First-principles data

- Nb$_2$CuAl (Pmmm): r2SCAN lattice parameter a 2.835 Å, b 4.010 Å, c 5.542 Å, mass density 7.284 g/cm3, nearest-neighbor distance averaged over all atoms 2.748 Å, distance from copper to the closest atom in its first coordination shell 2.771 Å